First-principles data

Formula & System & Theory & Remark & two-body interaction energy at 0.6 Å separation [eV] & two-body interaction energy at 0.7 Å separation [eV] & two-body interaction energy at 0.8 Å separation [eV] & two-body interaction energy at 0.9 Å separation [eV] & two-body interaction energy at 1 Å separation [eV] \\
\hline
two-atom system of uncharged N and O in free space & lowest electronic state found, relative to the separate atoms & scalar-relativistic LDA & not checked against measurements & 66.03 & 27.05 & 7.298 & -2.585 & -6.999 \\